Calculated properties

We ran HSE06 on AlAsGa<sub>3</sub>N<sub>3</sub> (space group R3m) and found that its calculated band-gap energy is 0.37 eV.
In experiments on InVO4 (phase not stated), the density is 4.61 g/cm³ (crystalline phase). When InVO4 (space group I41/a) is calculated with r²SCAN, the mass per unit volume is 5.810 g/cm3, the average nearest-neighbour interatomic distance is 1.811 Å, the length of lattice vector a is 4.898 Å, the cell length c is 10.95 Å and the average distance from In to its 8 nearest neighbors is 2.283 Å.
We ran HSE06 on N<sub>2</sub>Nb<sub>2</sub>RuTi (space group Imm2) and found that its mean atomic volume is 12.2 Å3/atom.
When ZnAg3 (space group Pm-3m) is calculated with HSE06, the average DOS within approximately ±0.2 eV of the Fermi level is 0.229 states/eV per atom and the ⟨v<sub>F</sub>⟩ is 14.79 10⁵ m/s.